First-principles data

Formula & Symmetry & Case & Theory & Remark & Result \\
\hline
CH$_{3}$CCH$_{2}$N(CH$_{3}$)CH$_{3}$ on the mixed nickel/silicon-terminated NiSi (111) surface & - & - & rev-vdW-DF2 & - & net Bader charge of the adsorbate -1.25 e; ΔΦ$_{ads}$ at an area of 1.16 nm² per adsorbate -1.24 eV; upper end of the adsorbate's harmonic vibrational spectrum 3041 cm⁻¹ \\
the gas-phase dissociative electron attachment e⁻ + IrMe(CO) → IrMe⁻ + CO & - & - & r²SCAN-D4//ωB97X-D3(BJ) & not checked against measurements & thermochemical threshold at 0 K 1.52 eV \\
a-SiO$_{2}$ (4.1 OH/nm²) & - & reaction O-H* + Ir(acac)3 → O-Ir(acac)2* + Hacac (Ir(acac)3 = tris(acetylacetonato)iridium) at a full inhibitor layer of (dimethylamino)trimethylsilane (bound by SiMe3(NMe2) + H* → SiC3H9* + C2H7N; 2.8 per nm²), lateral cell area 1.45 nm², under 10 Pa of gas & transition-state theory on ωB97M-V//r²SCAN+rVV10 & not checked against measurements; crowded by its periodic images; from a constrained structure, not a true saddle; one patch of a glass that a learned potential made; the final products' energy is unknown; the slab has a lower form; with estimated vibrations & lg(r$_{net}$ / s⁻¹) per site, competing pathways excluded, T = 150 °C -43.9; lg(r$_{net}$ / s⁻¹) per site, competing pathways excluded, T = 250 °C -36.4; lg(r$_{net}$ / s⁻¹) per site, competing pathways excluded, T = 350 °C -31.3 \\
M-phase (P21/c) HfO$_{2}$ (101) film with 8 layers of metal ions and vacuum on both sides & - & after adsorption of 2 H$_{2}$O per 41 Å² on each of the two surfaces & PBEsol on r²SCAN+rVV10 geometries & not checked against measurements; sensitive to the arrangement of H & size of the vacuum-level shift from one face to the other 0.01 eV \\
Si-I & - & titanium interstitial defect (Ti$_\text{i}$), charge +1, spin 3/2, about Td symmetry, nucleus: Ti with 10 Si at 2.47 to 2.77 Å, part of the defect and with the most spin & HSE06 & transition-metal guests' couplings missed their lab check; much of the isotropic part may be the PAW potential's error; the orbital term is left out, and may be large & smallest-magnitude principal value of the ⁴⁷Ti hyperfine tensor 14.1 MHz; principal value of A(⁴⁷Ti) with the second-largest magnitude 14.1 MHz; largest-magnitude principal value of the ⁴⁷Ti hyperfine tensor 14.1 MHz; core contribution to A$_{iso}$(⁴⁷Ti) 26.2 MHz \\
dissociation of SiF2I2* into SiFI2* and F* on Si-terminated hexagonal MoSi2(10-11) & - & - & harmonic transition-state theory on optB88-vdW//rev-vdW-DF2 & the same calculation in rev-vdW-DF2 missed its lab check on barriers & log10(k$_{1}$/s⁻¹), forward step, T = 200 °C 3.5; log10(k$_{1}$/s⁻¹), forward step, T = 300 °C 5.1; log10(k$_{1}$/s⁻¹), forward step, T = 400 °C 6.2; base-10 logarithm of the reactive sticking coefficient at 300 °C -6.6 \\
amorphous Ga-Zn oxide (Ga:Zn = 1:5) & - & Zn atom (bonded to 4 O; 3.42 Å from the defect) at an O vacancy holding two H (charge 0; as two H on metals; the missing O was bonded to 4 Zn; nearest metals Zn at 1.7 Å, Zn at 1.8 Å, Zn at 2.8 Å, Zn at 2.9 Å and Zn at 3.7 Å) & r2SCAN & such values missed their lab check; a learned potential made the glass & C_Q(⁶⁷Zn) -15.1 MHz; quadrupolar asymmetry parameter η$_{Q}$ 0.81 \\
reaction Ru(chd)(CO)* → Ru(chd)* + CO* on Ru/Si-terminated CsCl-type RuSi(110) & - & chd: 1,3-cyclohexadiene & harmonic transition-state theory on RPBE//rev-vdW-DF2 & - & log10(k$_{1}$/s⁻¹), forward step, T = 200 °C 4.5; log10(k$_{1}$/s⁻¹), forward step, T = 300 °C 6.0; log10(k$_{1}$/s⁻¹), forward step, T = 400 °C 7.0; log10(k$_{rev}$/s⁻¹) at 300 °C, per site at unit coverages 5.3 \\
SiH$_{2}$Cl$_{2}$* → SiHCl$_{2}$* + H* on Co-precovered Co/Si-terminated CoSi(100) (20.5 Co/nm²) & - & slab area 1.17 × 10⁻¹⁴ cm² per cell & r²SCAN+rVV10//rev-vdW-DF2 & the same calculation in rev-vdW-DF2 missed its lab check on clean surfaces' barriers; the energy of spin polarization is rev-vdW-DF2's; the saddle is mainly another motion than the bond's breaking; the slab's lower magnetic state isn't used; further bonds break past the saddle & E$_{TS}$ − E(gas-phase reactant) -0.81 eV \\
a-InGaZnO$_{4}$ obtained at a quenching rate of 3 K ps⁻¹ & - & hydroxyl's H at an O vacancy holding two H (charge +2) & LAK on r²SCAN geometries & such values missed their lab check, which had only other elements; a learned potential made the glass; some sites include a lasting rearrangement of the glass & ²H nuclear quadrupole coupling constant C_Q (mean absolute value, 7 sites) 0.250 MHz; unsigned quadrupolar coupling C_Q of the ²H nucleus, lowest value among 7 sites 0.193 MHz; largest ²H NMR quadrupolar coupling magnitude C_Q in a set of 7 sites 0.296 MHz; 1σ variation over 7 sites in the unsigned ²H NMR quadrupolar coupling C_Q 0.034 MHz \\
an adlayer of acac on Al/Co-terminated CoAl(110) & - & 0.91 nm² cell, acac: acetylacetonate & RPBE//rev-vdW-DF2 & not checked against measurements & E$_{f}$/adsorbate (mean) at 1.1 per nm², gas references CH$_{4}$, H$_{2}$O and H$_{2}$ 6.08 eV \\
perovskite-type BaTiO$_{3}$ in which germanium replaces 1 of the titanium atoms in 8 formula units & - & fully relaxed, R3m, pseudocubic setting, a ≤ b ≤ c & PBEsol & not checked against measurements; the cell is polar, so this may be a frozen ferroelectric's response; includes local shifts around the defects & P$_{ionic}$ from formal oxidation states 16.6 μC cm⁻² \\
adsorbate-free Ru(0001) surface & - & ordered monolayer of the amine C4H11N (R-NH2 → RNH2*, R = butyl), areal density 3.97 nm⁻², 1-molecule supercell & rev-vdW-DF2 & this kind of calculation missed its lab check & adlayer thickness from the outermost atom of the uncoated surface to that of the adsorbates, disregarding hydrogen 5.2 Å \\
gaseous B(CF3)Cl2 & - & name: dichloro(trifluoromethyl)borane & binary-encounter-Bethe (BEB) theory on Hartree-Fock orbitals with an ωB97M-V threshold & not checked against measurements & electron-impact total ionization cross section (TICS) at 15 eV 0.470 Å²; electron-impact total ionization cross section (TICS) at 20 eV 2.20 Å²; electron-impact total ionization cross section (TICS) at 30 eV 5.72 Å²; electron-impact total ionization cross section (TICS) at 50 eV 9.35 Å²; electron-impact total ionization cross section (TICS) at 70 eV 10.6 Å²; electron-impact total ionization cross section (TICS) at 100 eV 10.9 Å² \\
Al$_{3}$Sc & #221 & (110) surface plane, outer planes as cut: AlSc/Al2/AlSc/Al2 at depths of 0.0/1.4/2.9/4.3 Å & rev-vdW-DF2 & not checked against measurements & surface formation energy (at mid-range chemical potentials) 1.70 J/m^2; surface formation energy (Al-poor limit) 1.55 J/m^2; surface formation energy (Al-rich limit) 1.84 J/m^2 \\
GeCl$_{4}$ on p(2×2)-O/Ir(111), 0.25 ML O in fcc hollows & - & molecular adsorption, coverage 0.98 nm⁻² & r²SCAN+rVV10 & at best metastable, as a reacted form is lower in r2SCAN+rVV10 & substrate deformation energy E$_{def}$,sub 0.30 eV; E$_{def}$(adsorbate) 1.59 eV; interaction energy of adsorbate and substrate frozen in their adsorbed geometries -2.76 eV; adsorption energy contribution from nonlocal vdW correlation -0.64 eV; zero-point energy change upon adsorption (ΔZPE) 0.01 eV; highest normal-mode wavenumber of the adsorbate in the harmonic approximation 429 cm⁻¹ \\
gaseous Ru(acac)2(CO)2 & - & acac: acetylacetonato & PBE0-D3(BJ) & - & permanent dipole moment 3.62 D; orbital energy of the HOMO -6.32 eV; calculated ε$_{LUMO}$ − ε$_{HOMO}$ 5.09 eV; zero-point vibrational energy 644.0 kJ/mol; S⦵(298 K) 625 J/(mol K); harmonic wavenumber of the strongest infrared band 2091 cm⁻¹ \\
F_O in amorphous In-Ga-Zn-O (In:Ga:Zn = 1:3:2) & - & O position, pre-defect bond distances (Å): 1.84 (Ga), 1.98 (Zn), 2.01 (Ga), 2.16 (Zn) & HSE06 & a learned potential made the glass; not checked against measurements; one site in one model & charge-state transition level (1−/1+) under the CBM -0.53 eV \\
bare Mo(110) slab & - & surface Mo atom (bonded to 10 Mo, and to Si of the adsorbate; level with the adsorbate-free surface's top heavy atom; one of 2 alike) beside reacted Si(nPr)Cl3 (split into C3H7Si (on Mo) and 3 × Cl (on Mo)), surface coverage 0.89 nm⁻² & r²SCAN+rVV10 & other products may be lower & smallest bond length d(Mo–Mo) 2.64 Å; longest Mo–Mo bond 3.25 Å; substrate–adsorbate bond distance d(Mo–Si) 2.46 Å \\
SiCl$_{3}$CH$_{3}$* decomposition to CH$_{3}$* + SiCl$_{3}$* on an Si-terminated PtSi(011) slab with axes labelled so that b < a < c & - & - & RPBE//rev-vdW-DF2 & the reactant is unbound in this method, so this means little & barrier height from the adsorbed reactant to the transition state 1.89 eV \\
heavily Sb-doped 4H-SiC (P6_3mc) with 2.08% substitution on the C sublattice (1.0×10²¹ cm⁻³) & - & neutral dopants periodically arranged on hexagonal sites (4 Si neighbors, symmetry 3m), undoped lattice constants from r2SCAN, SOC omitted & HSE06 on r²SCAN geometries & not checked against measurements; another form is close in energy, and other methods may prefer it & energy shift of the top of the valence band on doping, with the cores of the host atoms lined up 0.251 eV; fraction of spectral weight preserved at the valence band edge 63 %; percentage contribution of antimony to the valence band maximum (VBM) 22 %; doping-induced conduction band edge shift (aligned at the host cores) -0.131 eV; Bloch character retained by the conduction band edge 97 %; Sb contribution to the conduction band minimum 3.5 % \\
ZrSi$_{2}$ & #63 & tungsten substituting for zirconium (W$_\text{Zr}$) & LAK + defect scattering theory & not checked against measurements & average residual resistivity per at.% over crystal directions, dilute limit 55.0 μΩ cm per at.% \\
CH$_{3}$C(CH$_{3}$)NCCH$_{2}$* → CH$_{3}$C(CH$_{2}$)NCCH$_{2}$* + H* on the Si-terminated NiSi$_{2}$(111) surface & - & - & RPBE//rev-vdW-DF2 & not checked against measurements & energy of reaction with all species adsorbed separately 0.09 eV \\
F–W pair (neutral atoms, isolated) & - & lowest electronic state found, relative to the separated-atom limit & scalar-relativistic ωB97M-V & not checked against measurements; lacks spin-orbit coupling, which matters here & interatomic potential energy U(r) at r = 1.4 Å 1.447 eV; interatomic potential energy U(r) at r = 1.5 Å -2.006 eV; interatomic potential energy U(r) at r = 1.6 Å -3.928 eV \\